First-principles data

| Formula | Case | Functional | Remark | log₁₀ of the equilibrium fractional surface coverage of the undissociated molecule at 250 °C, reactions excluded |
|---|---|---|---|---|
| amorphous Si3N4 with 4.3 NH2 and 4.3 NH per 100 Å² of surface | RuO4 adsorbed on a full inhibitor layer of pivalic acid (bound by tBuCOOH + NH2* → C5H9O2* + NH3; 3.4 per nm²), A = 1.16 nm², P = 10 Pa | transition-state theory on r2SCAN+rVV10 | not checked against measurements; its electronic state is in doubt; one patch of a glass that a learned potential made; the slab has a lower form; with estimated vibrations | -8.9 |
| model SiOCH: methylated a-SiO2, 2.8 Si-CH3 nm⁻², 1.4 OH nm⁻² | H2 adsorbed on a full inhibitor layer of hexafluoroacetylacetone (enol) (bound by Hhfac + OH* → C5HO2F6* + H2O; 0.7 per nm²), A = 1.45 nm², P = 10 Pa | transition-state theory on optB88-vdW//r2SCAN+rVV10 | r2SCAN+rVV10 missed its lab check on layers' densities and losses; one patch of a glass that a learned potential made; the slab may have a lower form | -7.1 |
| bare W(110) | HfCl4 adsorbed on a full inhibitor layer of tris(dimethylamino)(methyl)silane (bound by SiMe(NMe2)3 → SiC5H15N2* + C2H6N*; 1.3 per nm²), 1.48 nm² cell, gas at 10 Pa | transition-state theory on rev-vdW-DF2//r2SCAN+rVV10 | not checked against measurements; with estimated vibrations | -9.6 |
| bare Ru(0001) | (cyclopentadienyl)tris(dimethylamido)hafnium adsorbed on a full inhibitor layer of benzaldehyde (bound by benzaldehyde → C7H5O* + ½ H2; 2.5 per nm²), 1.57 nm² cell, gas at 10 Pa | transition-state theory on rev-vdW-DF2//r2SCAN+rVV10 | not checked against measurements; with estimated vibrations | -7.9 |